## Ag8SF6 in R-3, rhombohedral, +1.5% biaxial strain in (10-10), no Poisson relaxation
r2SCAN results
remark: without LO-TO splitting
highest Γ-point phonon frequency: 338 cm-1

## ordered In0.75Al0.25P0.25As0.75 in R3m, rhombohedral
PET-OMAD-S (machine-learned potential) results
remark: without LO-TO splitting
highest Γ-point phonon frequency: 351 cm-1

## La3In2Ga in P-3m1, trigonal, uniaxial [11-20] strain of +1.5%, laterally clamped
r2SCAN results
remark: without LO-TO splitting
highest Γ-point phonon frequency: 141 cm-1

## ordered Ga0.2In0.8As0.6Sb0.4 in R3m, rhombohedral
PET-OMat-S (machine-learned potential) results
remark: without LO-TO splitting
highest Γ-point phonon frequency: 230 cm-1

## hcp iridium, +3.6% biaxial strain in (11-20), no Poisson relaxation
GFN1-xTB (tight binding) results
remark: without LO-TO splitting
highest Γ-point phonon frequency: 71 cm-1

## V4AuAlC2 in P-6m2, hexagonal
PET-OMat-S (machine-learned potential) results
remark: without LO-TO splitting
highest Γ-point phonon frequency: 689 cm-1

## CoNi2Ag in R-3m, rhombohedral
PET-OMat-S (machine-learned potential) results
remark: without LO-TO splitting
highest Γ-point phonon frequency: 278 cm-1

## MoCu3 in Pmmm, orthorhombic
HSE06 results
remark: without LO-TO splitting
highest Γ-point phonon frequency: 242 cm-1

## Mo2RhNi in I4/mmm, tetragonal
PBEsol results
remark: without LO-TO splitting
highest Γ-point phonon frequency: 229 cm-1

## CdHg6S7 in R3m, rhombohedral
SevenNet-0 (machine-learned potential) results
remark: without LO-TO splitting
highest Γ-point phonon frequency: 267 cm-1

## MnPd2In in Fm-3m, cubic, at a pressure of 5 GPa
HSE06 results
remark: without LO-TO splitting
highest Γ-point phonon frequency: 196 cm-1

## CoPdSi in F-43m
PET-OMat-S (machine-learned potential) results
remark: without LO-TO splitting
highest Γ-point phonon frequency: 360 cm-1

## BaPdZn2 in R-3m, rhombohedral, +2.4% equibiaxial strain in (0001)
optB88-vdW results
remark: without LO-TO splitting
highest Γ-point phonon frequency: 144 cm-1

## LaCu2Ni3 in P6/mmm, hexagonal
HSE06 results
remark: without LO-TO splitting
highest Γ-point phonon frequency: 281 cm-1

## Sc2CuAl in Amm2, orthorhombic
PET-OMAD-S (machine-learned potential) results
remark: without LO-TO splitting
highest Γ-point phonon frequency: 330 cm-1

## NbIrCo in P6_3/mmc, hexagonal, uniaxially strained by +3.6% along [11-20]
r2SCAN results
remark: without LO-TO splitting
highest Γ-point phonon frequency: 248 cm-1